First-principles data

When Ag at the Σ3 (111)[1-10] symmetric tilt grain boundary in bcc Mo (one solute atom per 0.69 nm²) is calculated with r2SCAN (remark: this method missed its lab check), the ΔE_seg for the most stable segregation site, bulk Mo substitutional reference (negative = attractive) is -1.32 eV.